Within DD-PBE0 on HSE06 geometries, substitutional fluorine on the oxygen site next to hydrogen in an interstitial position in monoclinic hafnium oxide (charge -1, spin 1/2, on the O site with 3 Hf at a mean 2.08 Å, about C1 symmetry, nucleus: Hf with 7 O at 2.07 to 2.30 Å, 3.25 Å from the atom with the most spin) (remark: hardly checked against measurements for such a metal; this charge is never the stable one; the orbital term is left out, and may be large; the isotropic part lacks core polarization) is found to have a Hf-177 isotropic HFCC of -12.2 MHz and a dipolar ¹⁷⁷Hf hyperfine coupling constant T (A∥ = a_iso + 2T) of 5.87 MHz.
A surface F atom (bonded to 2 La; 0.1 Å below the surface's top heavy atom; one of 3 alike) of fluorinated hexagonal La2O3(0001), with 15.0 F per nm² was studied in r2SCAN on r2SCAN+rVV10 geometries (remark: one of several forms of this termination; the surface is metastable, as it has a lower form), where its net Bader charge of the fluorine atom in the ground state equals -0.78 e and its initial-state ΔBE(F 1s) range across like atoms (max − min) equals 0.37 eV.
B on Si's site next to a vacancy of N in beta-Si3N4 (P63/m) (charge -1, spin 1/2, on the N site with 3 Si at a mean 1.73 Å, about Cs symmetry, nucleus: N with 3 Si at 1.71 to 1.81 Å, 1.81 Å from the atom with the most spin, mean of 2 alike) was studied in HSE06 (remark: this charge is never the stable one), where its a_iso(¹⁴N) equals 9.18 MHz, its axial part b of the ¹⁴N hyperfine interaction (A∥ = a_iso + 2b) equals 0.58 MHz, its e²Qq/h (¹⁴N) equals -2.29 MHz, its asymmetry parameter of the electric-field-gradient (EFG) tensor equals 0.15, its net unpaired spin inside the atomic Voronoi polyhedron equals 0.013 electrons and its atomic s spin population ρs (PAW sphere) equals 0.003 electrons.
Within PBEsol, wurtzite AlN co-doped with Be (12.5% of cation sites) and Ti (12.5% of cation sites) (stress-free, Al36Be6Ti6N48 SQS supercell, one configuration) is found to have an open-circuit LA velocity along c, vL^D of 9.56 km s⁻¹.
Within PBE0-D3(BJ) on r2SCAN+rVV10 geometries, the reaction Zr-O + H2 → Zr-H + H-O of one molecule with one Zr-O bond in ZrO2 in the amorphous state (for one representative 2.02 Å Zr–O bond, attacked Zr coordinated by 7 O, leaving O by 3 Zr, at 107° and 145° to the breaking bond) (remark: barely checked against measurements; a learned potential made the glass; other bonds change too; probably about 0.2 eV too low, to judge by coupled cluster on molecules; the search is unsure in glasses with a metal; the attacked bond doesn't fully break) is found to have a transition-state energy relative to the gas-phase molecule and pristine glass of 2.01 eV.
Within r²SCAN, an O atom (neighbours In at 2.05 Å (which has 5 O), In at 2.07 Å (5 O), In at 2.14 Å (4 O); 2.44 Å from the defect) at an O vacancy (charge 0; the missing O was bonded to 4 In; nearest metals In at 1.6 Å, In at 2.0 Å, In at 2.2 Å, In at 2.6 Å and Ga at 3.7 Å) in a-InGaZnO (In:Ga:Zn = 4:1:1) (remark: such values missed their lab check; a learned potential made the glass; it may ionize in a larger cell) is found to have a ¹⁷O quadrupolar coupling constant C_Q of 4.97 MHz and an EFG tensor asymmetry of 0.37.
Within r2SCAN+rVV10, cubic rocksalt (B1) GaN with zinc and niobium substituting 8.33% and 4.17% of the cations, respectively (stress-free, Ga42Zn4Nb2N48 SQS supercell, one configuration) is found to have an ECN(N) of 5.9 and an average length of bonds to N of 2.111 Å.
the reaction Cu(dmap)* → Cu* + dmap* on Cu(111) (dmap: 1-dimethylamino-2-propoxide) was studied in RPBE//rev-vdW-DF2, where its activation energy (Ea) relative to the adsorbed reactant state equals 0.63 eV.
The reaction SiH3Cl(g) → SiH3* + Cl* (dissociative adsorption; SiH3 goes to the C atom and Cl to the Si atom) at two bonded surface atoms (bare Si and bare C) on otherwise hydrogen-covered 4H-SiC(11-20) (cell cross-section 1.07 nm² parallel to the surface) was studied in RPBE//r2SCAN+rVV10 (remark: not checked against measurements), where its reactant adsorption energy (negative if bound) equals 0.21 eV and its E(product) − E(separated reactants) equals -1.42 eV.
Within PBE0-D3(BJ)//ωB97X-D3(BJ), the gas-phase dissociative electron attachment e⁻ + SeMe(SH) → Se(SH)⁻ + CH3 (remark: not checked against measurements) is found to have a 0 K thermochemical threshold energy of 0.48 eV.
the gas-phase dissociative electron attachment e⁻ + CoCp(CO)(N2) → CoCp(CO)⁻ + N2 was studied in PBE0-D3(BJ)//ωB97X-D3(BJ) (remark: not checked against measurements; the double hybrid and the other functionals disagree; a ground state's spin is unsure), where its 0 K thermochemical threshold energy equals -0.58 eV.
A niobium-on-silicon antisite defect in NbSi2 (niobium disilicide) (#180) was studied in RPBE + dilute-defect thermodynamics with r2SCAN vibrations (remark: not checked against measurements), where its log10 of the equilibrium defect concentration per lattice site at 400 °C in the stoichiometric crystal equals -22.5, its lg cd at thermal equilibrium, 400 °C, +0.2 at.% Nb off stoichiometry, cd per lattice site equals -2.7 and its lg cd at thermal equilibrium, 400 °C, +0.2 at.% Si off stoichiometry, cd per lattice site equals -41.2.